Simulation summary

bare RuAl (110) substrate, surface Ru atom (bonded to 6 Al and 4 Ru, and to C of the adsorbate; 0.1 Å above the adsorbate-free surface's top heavy atom; one of 2 alike) beside reacted HfCp(NMe2)3 (split into C11H22HfN3 (on Al and Ru) and H (on Ru)), at a coverage of 1.00/nm² by r2SCAN+rVV10 (remark: other products may be lower) -> shortest Ru-Al bond distance 2.55 angstrom, Ru-Al bond length (max) 2.64 angstrom, minimum Ru–Ru bond length 2.94 angstrom, longest Ru-Ru bond distance 3.08 angstrom, Ru–C(ads) bond length 2.38 angstrom